Simulation summary

3-atom Ir cluster on TiN(111), with a full layer of O in the places of the next N, and H on one O in three, non-reacted adsorption configuration
functional: RPBE
remark: the same calculation in r2SCAN+rVV10 missed its lab check; rests on an intact structure that is metastable against reacting with the surface; an idealized termination
energy of the heaped or upright form less the flat-lying form: -0.92 eV

the reaction Rh(C2H4)2(Cp)* → Rh(cyclo[CCHCHCHCH])(C2H4)2* + H* on Rh(111) precovered with 3.8 NH per nm², 1.57 nm² cell
functional: harmonic transition-state theory on RPBE//rev-vdW-DF2
remark: any barrier to entering the layer is left out; may be too fast, as any rise to the separated fragments isn't counted
log10 of the reactive sticking probability at 300 °C, assuming no blocking by the layer: -15.3

TiO2 in the rutile structure with Sc on 2 of the Ti sites and Cl on 2 of the O sites in 8 formula units, lowest arrangement found, stress-free, space group Imma, the ideal rutile cell's axes a ≤ b, single domain at 0 K and fixed strain
functional: r2SCAN+rVV10 with PBEsol's Born charges and ε∞
remark: this method missed its lab check; functionals disagree over twofold along one direction; undoped rutile TiO2 comes out much too soft
lowest eigenvalue of ε(0): 47.4
intermediate principal value of the static permittivity tensor: 69.0
max. principal static k-value: 217

bare Mo(110) surface, reaction PhCOOH → C7H5O2* + H* (by C-H scission; PhCOOH = benzoic acid), surface cell area 1.12 nm², p = 10 Pa
functional: transition-state theory on rev-vdW-DF2//r2SCAN+rVV10
remark: this method missed its lab check on sticking probabilities; with estimated vibrations
log10(k/s⁻¹) from the adsorbed state at 250 °C: 5.0